HSE predicts that Cr substituting for Zr (8-fold site) in Mn5Si3-type Zr5Si3 (P63/mcm) (1 in 20) has a substitution energy E_sub of 2.4 eV.